Simulation summary

OH-terminated amorphous HfO2 (6.7 OH nm⁻²), reaction O-H* + Hf(MeCp)2Me(OMe) → O-Hf(MeCp)2(OMe)* + CH4 (Hf(MeCp)2Me(OMe) = methoxo(methyl)bis(methylcyclopentadienyl)hafnium) at a full inhibitor layer of (dimethylamino)trimethylsilane (bound by SiMe3(NMe2) + H* → SiC3H9* + C2H7N; 2.5 per nm²), less one molecule per cell,, 1.19 nm² cell, gas at 10 Pa by transition-state theory on r2SCAN+rVV10 (remark: not checked against measurements; a spectator ligand has slipped on or left its metal; an unconfirmed saddle; one patch of a glass that a learned potential made; with estimated vibrations) => Arrhenius parameter E_a for the rate constant from the adsorbed state at 250 °C 1.42 eV, log10(A / s⁻¹) for the reaction from the adsorbed state at 250 °C 10.5, log10 k_fwd (k_fwd in s⁻¹, adsorbed reactant) at 250 °C -3.2, log10 of the rate constant of the reverse reaction in s⁻¹ at 250 °C -3.3, decadic logarithm of the reaction probability per incident molecule at 250 °C -12.2
B4 AlN with 2.08% cation deficiency and 2.08% nitrogen deficiency in the form of charge-compensating vacancies, stress-free, Al47N47 cell, single domain by LDA => piezoelectric strain constant d33 7.0 pm/V, piezoelectric strain constant d31 -2.8 pm/V, piezoelectric strain constant d15 -3.2 pm/V, thin-film piezoelectric coefficient d33,f along c, substrate-clamped 5.15 pm/V
CH2C(C)C(C)CH(a) → CH2CC(a) + CHCC(a) on the ruthenium (10-11) surface by RPBE//rev-vdW-DF2 => activation energy from the adsorbed reactant 0.86 eV
MoSi2-type Ti2Zn (I4/mmm) by rev-vdW-DF2 (remark: not checked against measurements) => formation energy -0.2 eV/atom
thermal ALD of Mo on Mo(110) from MoO2F2, then HI, then H2, doses: 10 Pa for 2 s then 100 Pa for 10 s then 100 Pa for 10 s, with 5 s purges by a mean-field microkinetic model on RPBE//rev-vdW-DF2 (worse than guessing on published processes) (remark: this model missed its lab check; saturation is unsure, as dense layers rebuild the surface; no growth of Mo; that may be false, as this functional puts deposition too far uphill) => net Mo growth per cycle at 100 °C 0.00 atoms/nm², net Mo growth per cycle at 200 °C 0.00 atoms/nm²
solid cobalt (P63/mmc), etch reaction Co(s) + HCOOH(g) → Co(HCOO)(g) + 0.5 H2(g) by rev-vdW-DF2//r2SCAN+rVV10 (remark: only r2SCAN+rVV10 has a lab check's verdict) => overall ΔE per removed atom 3.91 eV
an extra H atom in amorphous TaN, mean over cells, no tunneling by r2SCAN + harmonic transition-state theory (remark: not checked against measurements; for H in metallic glasses such barriers are mostly above the measured ones; a learned potential made the glass; may be off by several orders of magnitude) => diffusion coefficient at 25 °C as log₁₀(D/(m²/s)) -28.2, diffusion coefficient at 100 °C as log₁₀(D/(m²/s)) -23.8, diffusion coefficient at 400 °C as log₁₀(D/(m²/s)) -15.9
polar orthorhombic (Pca21) ZrO2, stress-free, single domain, axis 1 the long one and 3 along the polarization as counted from fluorite by r2SCAN+rVV10 => e33 (clamped-ion) 0.66 C/m2, internal-strain contribution to the piezoelectric constant e33 -2.33 C/m2, elastic constant C33 without internal-strain relaxation 423 GPa
h-BN-like GaN with 25% Dy substitution on the cation sublattice, layers constrained to be planar, stress-free, one quasi-random Ga36Dy12N48 cell by HSE06 on r2SCAN+rVV10 geometries (remark: not checked against measurements) => energy relative to the wurtzite phase 326.1 meV per formula unit
the reaction TiCpCl3* + AlCl2* → TiCpCl2* + AlCl3* on Al-terminated γ-TiAl(110) by harmonic transition-state theory on r2SCAN+rVV10//rev-vdW-DF2 (remark: the same calculation in rev-vdW-DF2 missed its lab check on barriers; the energy of spin polarization is rev-vdW-DF2's; the program warned about an electronic state; the saddle is only one stage's, and another may be higher; DFT didn't follow the whole path; the slab's lower magnetic state isn't used) => base-10 logarithm of the per-site reverse rate constant in s⁻¹ at 300 °C and unit coverages 2.6
cleavage of iodine from surface-bound SiCl2I, with SiCl2 and I both staying adsorbed, on NbSi2(10-12) terminated by silicon by RPBE//rev-vdW-DF2 => activation energy from the adsorbed reactant 0.09 eV
substitutional F at the O site in amorphous InGaZnO4 quenched at 270 K/ps, at an O site originally bonded to Ga at 1.83 Å, Zn at 2.02 Å, In at 2.14 Å, In at 2.21 Å, Fermi level at the conduction band minimum, against ½F2 and ½O2 by HSE06 (relaxed in HSE06) (remark: a learned potential made the glass; not checked against measurements; one site in one model; includes a lasting rearrangement of the glass) => defect formation energy E^f[X^q] for q = -1 1.06 eV
tetragonal (P42/nmc) HfO2 with Ce on 18.8% of the cation sites, stress-free, one quasi-random Hf26Ce6O64 cell by HSE06 (remark: not checked against measurements; the tetragonal cell is distorted, and is tetragonal only on average) => tr(ε_∞)/3 4.68
Si(111)-Br surface, reaction H2(g) + Br* → H* + HBr(g) (exchange with a surface group; the two bonds swap partners) at a surface Si atom, 1.15 nm² cell by transition-state theory on HSE06-D3(BJ)//r2SCAN+rVV10 (remark: not checked against measurements; a higher saddle may lie on the way) => log10 of the number of barrier crossings per second per free site from the gas at 1 Torr, 400 °C -12.9, log10 of the number of barrier crossings per second per free site from the gas at 1 Torr, 600 °C -9.0, log10 of the number of barrier crossings per second per free site from the gas at 1 Torr, 800 °C -6.6, log10 of the number of barrier crossings per second per free site from the gas at 1 Torr, 1000 °C -4.9
Rh2Si (012) (Pnma), outer planes as cut: Si/Si/Rh/Rh at depths of 0.0/0.2/0.4/0.5 Å, axes: 5.5 × 3.9 × 7.4 Å by r2SCAN+rVV10//rev-vdW-DF2 (remark: not checked against measurements) => WF 4.9 eV
α-cristobalite SiO2(101) surface with 4.9 single silanol groups per nm², N atom (in C11H24N3Zr; bonded to H, 2 C and Zr; donating an H bond to O) of reacted ZrCp(NMe2)3 (turned into C11H24N3Zr (with H from the slab, on O)), coverage 0.61 per nm² by r2SCAN ΔSCF on r2SCAN+rVV10 geometries (remark: not checked against measurements; other products may be lower) => ΔE_B(N 1s) vs. gas-phase CpZr[N(CH3)2]3 (N bonded to 2 C and Zr) 2.78 eV, initial-state part of the N 1s shift (relative to N bonded to 2 C and Zr in gaseous ZrCp(NMe2)3) 2.67 eV, final-state (screening) part of the N 1s shift (relative to N bonded to 2 C and Zr in gaseous ZrCp(NMe2)3) 0.11 eV
rock-salt TaC (Fm-3m), Cl on C's site by r2SCAN (remark: not checked against measurements) => defect relaxation volume 12.1 Å3, slope of the defect formation energy versus biaxial strain in the (001) plane (tensile positive) -416 meV/%, ∂E_form/∂ε for [100] uniaxial loading with free lateral relaxation, tensile strain positive -176 meV/%
hydroxylated wurtzite ZnO(0001) with 5.6×10¹⁴ cm⁻² bridging OH groups, reaction O-H* + SiH2Cl2 → O-SiH2Cl* + HCl (first ligand exchange), 1.08 nm² cell by RPBE//r2SCAN+rVV10 (remark: r2SCAN+rVV10 missed its lab check on barriers; the polar slab has an unscreened field; the products lie above the transition state; the saddle covers only part of the step) => energy of the transition state above the separated reactants -0.11 eV
fluorinated silicate glass (SiOF) containing 7 at.% F (Si36F8O68 cell), reaction Si-F + NH3 → Si-NH2 + HF of one molecule with one Si-F bond, at one 1.58 Å bond picked as typical, with the attacked Si bonded to F at 1.58, O at 1.60, O at 1.62 and O at 1.62 Å, and the leaving F to 1 Si by r2SCAN+rVV10 (remark: this method missed its lab check on reaction energies; the glass is a bond-switching model) => energy change on reaction (starting from the free gas and the empty glass, by-product lost to the gas phase, negative if energetically favoured) 0.80 eV
sapphire (Al2O3), point defect C_Al, neutral, 1 unpaired electron, C relaxed off the site, 1e20 defects/cm³ by HSE06 (partly with r2SCAN force constants) + T-matrix and Boltzmann transport (remark: the same calculation in r2SCAN missed its lab check; leaves out scattering by the defect's spin or reorientation) => average defect scattering rate of 2 THz phonons from mass contrast alone 0.022 ns⁻¹, average defect scattering rate of 3 THz phonons from mass contrast alone 0.11 ns⁻¹, average defect scattering rate of 4 THz phonons from mass contrast alone 0.37 ns⁻¹, average defect scattering rate of 6 THz phonons from mass contrast alone 2.2 ns⁻¹, average defect scattering rate of 8 THz phonons from mass contrast alone 11 ns⁻¹, average defect scattering rate of 12 THz phonons from mass contrast alone 18 ns⁻¹
TiN(111) surface with a full O monolayer at bulk-continuation N sites, one in three O present as O-H, reaction O-H* + TiCl4 → O-TiCl3* + HCl, 0.93 nm² cell, gas at 10 Pa by transition-state theory on rev-vdW-DF2//r2SCAN+rVV10 (remark: this method missed its lab check on sticking probabilities; a structure isn't fully relaxed) => log10 of the site-normalised net rate (s⁻¹) at 150 °C, parallel reactions not considered 3.0, log10 of the site-normalised net rate (s⁻¹) at 250 °C, parallel reactions not considered 2.4, log10 of the site-normalised net rate (s⁻¹) at 350 °C, parallel reactions not considered 2.1, log10 of the site-normalised net rate (s⁻¹) at 450 °C, parallel reactions not considered 1.8
the gas-phase reaction GeH3(OtBu) → GeH3 + OtBu by ωB97M-V//PBE0-D3(BJ) (remark: not checked against measurements) => bond dissociation enthalpy, ΔH_298 359.2 kJ mol⁻¹, reaction Gibbs free energy at 298 K and 1 bar 310 kJ mol⁻¹, reaction Gibbs free energy at 500 K and 1 bar 276 kJ mol⁻¹, reaction Gibbs free energy at 700 K and 1 bar 242 kJ mol⁻¹
β-Si3N4(0001) with 6.0 OH and 6.0 NH per nm², reaction O-H* + Ru(dmbd)(CO)3 → O-Ru(CO)3(dmbd·H)* (Ru(dmbd)(CO)3 = tricarbonyl(2,3-dimethylbutadiene)ruthenium), 1.50 nm² cell by optB88-vdW//r2SCAN+rVV10 (remark: r2SCAN+rVV10 missed its lab check on barriers; the saddle may be that of another motion; the slab has a lower form) => transition-state energy relative to the adsorbed state 1.18 eV, saddle-point energy relative to the isolated reactants 0.38 eV
aqueous [La(C2H3O2)(H2O)8]²⁺, tricapped trigonal prismatic, singlet, ligand bound by 1 carboxyl O; ligand, in any protonation state: acetate by ωB97M-V/SMD//B3LYP-D4 with 12 explicit outer waters => Σq_IAO(outer H2O) 0.43 e